DFT results

| compound | symmetry | theory | remark | result |
|---|---|---|---|---|
| Ir1 La2 O7 Rb2 | #167 | r²SCAN | - | cohesive energy E_c including the spin-orbit interaction 5.27 eV atom⁻¹ |
| As1 Y2 | #62 | r²SCAN+rVV10 | - | electric field gradient (EFG) V_zz at arsenic nuclei 5.13 ×10²¹ V/m²; quadrupole asymmetry parameter for arsenic 0.65; modulus of the arsenic nuclear quadrupole coupling e²Qq/h 38.6 MHz; frequency of the uppermost As NQR line 20.6 MHz |
| V13Al3 | Amm2 | r²SCAN | - | DOS(E_F) 0.96 per eV per atom |
| Co1 O3 Rb2 | #64 | r²SCAN+U | - | electron DOS effective mass 17 m_0; N_c at 300 K 1.8e+21 cm^-3; energy separation to the next conduction band of the same spin 0.00 eV; effective hole mass 42 m_0; m_h* (DOS) 24 m_0; effective valence band density of states (300 K) 2.9e+21 cm^-3 |
| C10H10K2O8S2 | #14 | r²SCAN + spin-orbit coupling | - | magnitude of the valence-band spin splitting 0.00 meV; spin-splitting coefficient α_VB 0.00 eV Å; CB spin splitting 0.00 meV; k-linear conduction-band spin-splitting coefficient 0.00 eV Å |
| H1 K1 O6 Si1 U1 | #4 | r²SCAN shifted to the HSE06 gap | - | refractive index n (λ → ∞) 1.71; electronic part of the relative permittivity (ε_el) 2.91; real refractive index (589 nm) 1.74; birefringence in the long-wavelength limit 0.086; optical birefringence at 589 nm 0.072; Abbe number 31 |
| ordered Cd0.5Zn0.5O | #8 | HSE06 | - | calculated energy gap 1.26 eV |
| Cu2 Ir3 Y1 | #191 | r²SCAN | - | Ir spin moment magnitude (with SOC) 0.00 μB |
| BaZnO2 | R-3m | r²SCAN | - | energy separation between the two highest valence bands 0.00 eV |
| F6 Ga1 Sb1 | #12 | r²SCAN | - | formation energy from the elements -2.59 eV atom⁻¹ |
| Nb3Bi | Pm-3n | r²SCAN | metallic, and in good metals electrons carry most of the heat | κ_e at 300 K (Wiedemann–Franz, PBEsol+SOC) 8.3 W/mK; K/G 2.40; longitudinal speed of sound 4.98 km/s; sound velocity v_T (shear mode) 2.57 km/s; mean acoustic wave velocity 2.88 km/s; Debye temperature θ_D 321 K; κ_min 0.79 W/mK |
| Cl6 Cu2 Te1 | #148 | r²SCAN shifted to the HSE06 gap + spin-orbit coupling | - | refractive index n (λ → ∞) 2.37; electronic part of the relative permittivity (ε_el) 5.63; real refractive index (589 nm) 2.73; birefringence in the long-wavelength limit 0.270; optical birefringence at 589 nm 0.453; direct absorption edge (α = 1 μm⁻¹) 2.48 eV |